Calculated properties

A surface Mo atom (bonded to 10 Mo, and to O of the adsorbate; 0.1 Å above the adsorbate-free surface's top heavy atom; one of 2 alike) beside intact adsorbed SiPh(OMe)3 on uncovered (110) face of molybdenum (coverage 0.65 per nm²) was studied in r2SCAN+rVV10, where its shortest bond length Mo-Mo equals 2.71 Å, its longest bond length Mo-Mo equals 3.18 Å and its bond length Mo-O (to the adsorbate) equals 2.27 Å.